Calculated properties

Ni2BC (Pm) / PBEsol / volume 7.9 Å³/atom
cubic ScAl₃N₄ (P4̄3m, #215) / HSE06 / volume 11.4 Å³/atom
orthorhombic TaMoNiGa₅ (Pmm2, #25) / r2SCAN / volume 14.7 Å³/atom
tetragonal PtPdAuGa (P4mm, #99) / HSEsol / volume 14.9 Å³/atom